Simulation summary

Compound, Symmetry, Case, lab value, Method, Remark, Computed E_gap [eV]
Mg5SSe4, "I4/mmm, tetragonal", -, -, CAM-B3LYP, "doubtful: the k-mesh, or the interpolation on it, may be too coarse", 6.20
GaCs2AgF6, "P-3m1, trigonal", fixed AgTl2GaF6 cell, -, ωB97X, -, 10.35
Zn4YCa, "F-43m, cubic", -, -, DFT-HSE06, -, 0.00
Ga3InSb3As, "Pmm2, orthorhombic", "uniaxial ε_[100] = +1.5%, ε_⊥ = 0", -, DFT-HSE06, -, 0.22
Pt2Se3Te, P3m1, -2% uniaxial strain along [1-100], -, HISS, -, 0.00
RhAuO2, "P6_3/mmc, hexagonal", -, -, rSCAN, -, 0.67
Cu6AgGe, "P-6m2, hexagonal", -, -, DFT-HSE06, -, 0.00
ZrHfSc2N2O4, "C2, monoclinic", -, -, DFT-HSE06, -, 3.47
MgCd2HgTe4, P-42m, -, -, SG4, -, 0.67
TiN, "P-62m, hexagonal", fixed TiO cell, "unstrained TiN (phase not stated): band gap = 0 eV (metallic, no gap)", HISS, -, 0.00
Cd7MgTe8, "P3m1, trigonal", -, -, DSH, -, 2.13
MoNbVP3, "R3, rhombohedral", under biaxial strain of +1.6% in the (0001) plane, -, DFT-HSE06, -, 0.00
KScTe2, "R3m, rhombohedral", -, -, evGW0@r²SCAN, -, 2.58
Ag2Zn4La, "I4/mmm, tetragonal", -, -, vdW-DF-C09, -, 0.00
Sn3Zn4GeN8, "P1, triclinic", -, -, DD-RSH-CAM, -, 2.10
Bi2Ti4Sb5As, "Amm2, orthorhombic", under biaxial strain of +1.2% in the (010) plane, -, DFT (LDA), -, 0.00
SnAl2Fe3, "P-3m1, trigonal", -, -, DFT-PBEsol, -, 0.00
ZrTeS4, "P2/m, monoclinic", +5.4% shear deformation between [100] and [010], -, SOGGA11-X, -, 3.00
CeTeCl, "P4/nmm, tetragonal", -, -, DFT-HSE06, -, 0.00
CuMoV2, "Fm-3m, cubic", -, -, vdW-DF2, -, 0.00
LaAg2As2, "P-3m1, trigonal", -, -, DFT-PBEsol, -, 0.00
ScHfIrAg, F-43m, on the lattice of ScHfIrRh, -, mBEEF, -, 0.00
Zr3Mo2, R-3m, -, -, DFT-r2SCAN, -, 0.00
RhPt3, "P-6m2, hexagonal", fixed Pt3Au cell, -, DFT-HSE06, -, 0.00